am-HfO2 with a surface F concentration of 6.7 at./nm², surface O atom (bonded to 3 Hf, and to Cl of the adsorbate; 2.6 Å below the adsorbate-free surface's top heavy atom) beside intact adsorbed ClF3, at a coverage of 0.84/nm²; PBEsol ΔSCF on r²SCAN+rVV10 geometries (remark: its lab check passed, but had no case like this; one small patch, and a learned potential made the glass; the surface is metastable, as it has a lower form; partly dissociated, with a bond stretched by over 18%; at best metastable, as a reacted form is lower); O 1s BE (vs. E_vac of the adsorbate-free surface, one-point calibration to experiment): 536.62 eV; O 1s chemical shift referenced to the substrate's own O 1s line: 0.84 eV